Al5N6 (Imm2, no. 44)
functional: derived from G0W0@HSE06
widening of HSE06's gap by G0W0: 1.25 eV

Na7BiSn2O10 (C2, no. 5), start: HSE06
functional: derived from G0W0@HSE06
widening of HSE06's gap by G0W0: 1.34 eV